Simulation summary

Task: estimate the DFT-HSE06 result for Pb5SnSeTe2S3 [#6].
Answer: ΔE_mix vs. Pm SnPb5SeTe5 and Pm SnPb5SeS5 38.59 meV/atom